First-principles data

PET-OMAD-S (machine-learned potential) gives a two-dimensional crystal of Si5C3 a mean in-plane Young's modulus of the sheet of 124.8 N/m.
GGA-PBEsol gives substitutional Li on the Zn site (LiZn) in B1 ZnO (1 of 16 replaced) a lattice constant a of 4.257 Å, a mean distance from the doped site to its 6 nearest neighbours of 2.168 Å and a change in volume per atom of -1.167 %.
r²SCAN gives the (11-20) surface of hexagonal close-packed Lu (10.4-Å-thick slab) a mean distance to the nearest neighbour of 3.334 Å, a distance between the film's outermost nuclei of 8.645 Å and a shortest distance between two atoms of 3.328 Å.
GGA-PBE gives Ga2Al3Sb5 (R3m, rhombohedral) a lattice constant a of 4.406 Å and a lattice constant c of 53.85 Å.
r2SCAN+D3(BJ) gives N substituting for O (4-fold site) in SnSiO4 (Cmmm) (under +3% of biaxial strain in the (010) plane ({110} on the underlying tetragonal axes), 12.5% N) a net spin moment of the cell of 1 μB and a largest spin moment on one atom of 0.343 μB.
GGA-PBEsol predicts that a neutral W vacancy (VW) in W2C (Pbcn, orthorhombic) (cell size N_atoms = 24) has a density of states within about 0.4 eV of the Fermi level of 0.444 states/eV per atom.
GLLB-SC gives Sr2ZnWO6 (P2_1/c, monoclinic) a computed band gap of 5.12 eV.
GGA-PBEsol gives Zn5SeTe4 (R3m, rhombohedral) a mean electron effective mass of 0.10 m_e.